{"formula": "CO2* → CO* + O* on Ru(0001) with 5.9 × 10¹⁴ O atoms/cm² present beforehand", "case": "1.02 nm² cell", "xc": "optB88-vdW//rev-vdW-DF2", "remark": "the same calculation in rev-vdW-DF2 missed its lab check on clean surfaces' barriers; the barrier may be too high, as the path starts above the reactants' lowest state", "ETS − EIS, with the adsorbed reactant as initial state [eV]": 0.87, "reverse activation barrier from the separately adsorbed products [eV]": 1.56, "ETS − E(gas-phase reactant) [eV]": 0.48}
{"formula": "SiHF* dissociation to SiH* + F* at the (321) surface of molybdenum", "xc": "r2SCAN+rVV10//rev-vdW-DF2", "remark": "the same calculation in rev-vdW-DF2 missed its lab check", "ETS − EIS, with the adsorbed reactant as initial state [eV]": 0.49}
{"formula": "CCHCHCCO* → CCHCHC* + CO* on Rh(211)", "xc": "r2SCAN+rVV10//rev-vdW-DF2", "remark": "the same calculation in rev-vdW-DF2 missed its lab check; the slab's lower magnetic state isn't used", "ETS − EIS, with the adsorbed reactant as initial state [eV]": 0.47}
{"formula": "the reaction cyclo[CH(SiH2)CHCHCHCH]* → cyclo[CH(SiH)CHCHCHCH]* + H* on Si-terminated hexagonal MoSi2(10-11)", "xc": "RPBE//rev-vdW-DF2", "ETS − EIS, with the adsorbed reactant as initial state [eV]": 0.03}
{"formula": "Al–N(CH3)2 bond cleavage in Al(N(CH3)2)2Br* giving Al(N(CH3)2)Br* + N(CH3)2* on the Al termination of Al3Ta(110)", "xc": "RPBE//rev-vdW-DF2", "ETS − EIS, with the adsorbed reactant as initial state [eV]": 0.94, "ETS − E(gas-phase reactant) [eV]": -0.62}
{"formula": "Ir–F bond scission in IrF* to give Ir* and F* on H-modified Ir(211) (5.5 H adatoms per nm²)", "case": "1.09 nm² cell", "xc": "optB88-vdW//rev-vdW-DF2", "remark": "the same calculation in rev-vdW-DF2 missed its lab check on clean surfaces' barriers", "ETS − EIS, with the adsorbed reactant as initial state [eV]": 1.04, "reverse activation barrier from the separately adsorbed products [eV]": 0.12, "ΔETS relative to the clean surface (gas-phase reference for both) [eV]": 0.84}
{"formula": "dissociation of adsorbed SiBr2Cl2 into SiBr2Cl* and Cl* on Si-terminated C54 TiSi2(111)", "xc": "r2SCAN+rVV10//rev-vdW-DF2", "remark": "the same calculation in rev-vdW-DF2 missed its lab check", "ETS − EIS, with the adsorbed reactant as initial state [eV]": 0.65, "ETS − E(gas-phase reactant) [eV]": 0.20}
{"formula": "the reaction HCO* → CO* + H* on Si-terminated CoSi2(111)", "xc": "rev-vdW-DF2", "remark": "this method missed its lab check", "ETS − EIS, with the adsorbed reactant as initial state [eV]": 1.01}
{"formula": "reaction CH2C(CH2)NH2(a) → CH2C(CH2)NH(a) + H(a) on δ-Ni2Si(100), Ni termination, b < a < c axis convention", "xc": "RPBE//rev-vdW-DF2", "ETS − EIS, with the adsorbed reactant as initial state [eV]": 1.36}
{"formula": "bond scission in MoO(NH)(OH)Cl* to give MoO(NH)Cl* and OH* on a β-Mo2N(001) slab terminated by Mo and N atoms", "xc": "r2SCAN+rVV10//rev-vdW-DF2", "remark": "the same calculation in rev-vdW-DF2 missed its lab check", "ETS − EIS, with the adsorbed reactant as initial state [eV]": 1.03}
{"formula": "the reaction CH3I* → CH3* + I* on Si-terminated MnP-type RhSi(011) (axes b < a < c)", "xc": "optB88-vdW//rev-vdW-DF2", "remark": "the same calculation in rev-vdW-DF2 missed its lab check", "ETS − EIS, with the adsorbed reactant as initial state [eV]": 0.54, "ETS − E(gas-phase reactant) [eV]": -0.17}